{"formula": "rhombohedral NbSeSH", "sg": "R3m", "case": "-3% [11-20] uniaxial strain", "xc": "HSE06+D3", "theoretical minimum direct energy gap [eV]": 2.884, "harmonic average of the effective mass of holes over crystal directions [mₑ]": 0.657, "strain energy per atom [meV per atom]": 10.40, "uniaxial stress (tension positive) [GPa]": -7.155}